With DFT (LDA), we obtain for Cs₃ReH₆ [No. 225] a magnetic moment per atom of 0.20 μB per atom.
Calculations on Ti6W5Al [Immm] (-1.5% uniaxial strain along [100]) with DFT-r2SCAN yield an average DOS within approximately ±0.4 eV of the Fermi level of 1.089 states/eV per atom, an energy relative to the unstrained structure of 2.328 meV atom⁻¹ and an applied uniaxial stress (σ > 0 for tension) of -2.350 GPa.
With PBEsol+DMFT, we obtain for HfPdSb [No. 189] a calculated band gap Eg of 0.00 eV.
With DFT-r2SCAN, we obtain for Co₃Pd₅ [No. 123] ((001) plane strained biaxially by -1.5%) a magnetic moment per atom of 0.97 μB per atom.